{"formula": "gas-phase reaction RuHF2 → RuF + HF", "xc": "r2SCAN-D4//PBE0-D3(BJ)", "remark": "not checked against measurements; spin-orbit coupling is treated only roughly", "reaction enthalpy at 298 K [kJ/mol]": 233.3}